Simulation summary

[PBE+D3(BJ)] trigonal GeSSe [#156] (remark: without LO-TO splitting): highest optical phonon frequency at Γ = 350 cm⁻¹
[PET-MAD-S 1.6 (machine-learned potential)] monoclinic AuGaTe2 (gold gallium telluride) [#12] (remark: doubtful: it relaxed to a cell whose proportions differ from the given one's by over 8%; without LO-TO splitting): highest optical phonon frequency at Γ = 150 cm⁻¹
[MACE-MPA-0+D3(BJ) (machine-learned potential)] monoclinic TiSiN2O [#9], ε_biax = +2.4% in the (001) plane, all other strains zero (remark: doubtful: it relaxed to a cell whose proportions differ from the given one's by over 8%; without LO-TO splitting): highest optical phonon frequency at Γ = 847 cm⁻¹
[PET-MAD-S 1.6+D3(BJ) (machine-learned potential)] hexagonal indium(II) telluride [#194] (remark: without LO-TO splitting): highest optical phonon frequency at Γ = 208 cm⁻¹
[PET-OMat-S (machine-learned potential)] trigonal ZrMoN2 (zirconium molybdenum nitride) [#164] (remark: without LO-TO splitting): highest optical phonon frequency at Γ = 534 cm⁻¹
[DFT-PBEsol] PbTiO2Te [P4mm] (remark: without LO-TO splitting): highest optical phonon frequency at Γ = 419 cm⁻¹
[PET-OMat-S (machine-learned potential)] trigonal ordered In0.5Al0.5N [#156], ε_biax = -2% in the (0001) plane (remark: without LO-TO splitting): highest optical phonon frequency at Γ = 712 cm⁻¹
[DFT-PBE] cubic intermetallic PdLi3 [#221] (remark: without LO-TO splitting): highest optical phonon frequency at Γ = 439 cm⁻¹